orthorhombic intermetallic LaYAu2 (Amm2, orthorhombic) by r2SCAN -> ρλ along the worst axis 20.5 ×10⁻¹⁶ Ω m²
orthorhombic intermetallic Sc12Co5Sn (Immm, orthorhombic) by r2SCAN -> formation energy from the elements -0.28 eV atom⁻¹